| Compound | Symmetry | Case | Functional | Remark | Result |
|---|---|---|---|---|---|
| CCHCHCHCO adsorbed on O-precovered Rh(111) with 7.9 O atoms per nm² | - | 1.01 nm² cell | rev-vdW-DF2 | the layer rearranges into a higher form than its reference, and a lower one may exist; the search may have missed a lower arrangement of the layer | shortest bond from adsorbate C to surface Rh 1.94 Å; longest C-C bond length within the adsorbate 1.49 Å; longest C-H bond length within the adsorbate 1.10 Å; C-O bond length within the adsorbate 1.20 Å |
| CdS | P63mc | inclusion of four cubically stacked layers on (0001), both faces together | HSE06 on r2SCAN geometries | - | step in an electron's potential energy across the fault (going towards the cation face) -0.164 eV |
| TiAlN2 | I41/amd, tetragonal | substitutional Ag on the Al site, an ordered alloy | DFT (r2SCAN) | - | Bader charge of Ag 0.51 e; magnetic moment of Ag 0.0 μB; relaxation volume 8.7 Å³; shortest Ag-N distance 2.21 Å |
| Mo(110), with half a layer of O in threefold hollows (2×1) | - | Si atom (in C3H9Si; bonded to 3 C, and to O of the surface) of reacted SiMe3(OEt) (split into C3H9Si (on O) and C2H5O (on Mo)), coverage 0.89 per nm² | RPBE ΔSCF on r2SCAN+rVV10 geometries | its lab check passed, but had no case like this; other products may be lower | core-level Si 2p3/2 binding energy (from the Fermi level, calibrated to one measured line) 101.12 eV |
| gaseous AlC6H16NO in the saturated vapor over solid Al2(C2H6NO)2(Et)4 (C2H6NO has SMILES NCC[O-]) | - | molecular crystal, space group P21/c, 2 formula units per primitive cell | PBE0-D4//rev-vdW-DF2 | the same calculation in rev-vdW-DF2 missed its lab check on differences between like compounds; melting and decomposition are ignored; this method overstates metal-organics' vapor pressures, on average over tenfold | mole fraction (at the temperature where the vapor pressure is 1 Torr) 0.0033 |
| alpha-quartz silicon dioxide | P3221, trigonal | P–H complex (P_{Si}–H_{i}), charge -1, spin 1/2, about C1 symmetry, nucleus: O with 1 Si at 1.59 Å and 1 P at 1.72 Å, 1.72 Å from the atom with the most spin | hybrid DFT (HSE06) | this charge is never the stable one | net p spin on the atom (in its PAW sphere) 0.041 electrons |
| gas-phase reaction MoCl5(NHMe2) → MoCl5 + HNMe2 | - | - | PBE0-D3(BJ) | this method missed its lab check | bond dissociation enthalpy at 298 K 111.2 kJ/mol; reaction entropy at 298 K and 1 bar 175 J/(mol K) |
| gaseous Mn(OH)(CO)3⁺ | - | cation of: tricarbonyl(hydroxo)manganese | ωB97M-V//ωB97X-D3(BJ) | - | ground-state spin multiplicity 6 |